Calculated properties

Crystal, Space group, Functional, Result
Ag2GaBO4, I-4, HSE06 hybrid DFT, calculated Eg (direct) 2.46 eV; calculated fundamental gap including spin–orbit effects 2.02 eV
Sc3Ni8Al, R3m, r2SCAN meta-GGA, average Sc Bader charge 1.52 e; average Ni Bader charge -0.69 e; average Al Bader charge 0.95 e
CsTlGeSe2S, P-1, r2SCAN+rVV10, ⟨V_Bader⟩(Cs) 38.0 Å³; ⟨V_Bader⟩(Tl) 33.0 Å³; ⟨V_Bader⟩(Ge) 14.5 Å³; ⟨V_Bader⟩(Se) 38.0 Å³; ⟨V_Bader⟩(S) 31.3 Å³
Hf3C2S, P63/mmc, r2SCAN meta-GGA, atomic volume 14.1 Å3/atom